DFT results

| Crystal | Symmetry | Method | Remark | Result |
|---|---|---|---|---|
| tetragonal ordered Ge0.2Si0.8 | I-4m2 | HSE | without LO-TO splitting | ω_max(Γ) 511 cm⁻¹ |
| tetragonal Ba2Lu2O5 | P4/mmm | r2SCAN-L | - | V/N 17 Å3/atom |
| B3As2Sb | Imm2 | GGA-PBEsol | - | V/N 15 Å3/atom |
| tetragonal Cs2CdZrO4 | I-4 | MACE-MPA-0 (machine-learned potential) | - | elastic stiffness c44 6.52 GPa; polycrystalline Poisson's ratio ν (Hill average) 0.376; aggregate compressional wave velocity VP 2.973 km s⁻¹; polycrystalline transverse sound velocity 1.327 km s⁻¹; elastic Debye temperature θD 155.9 K |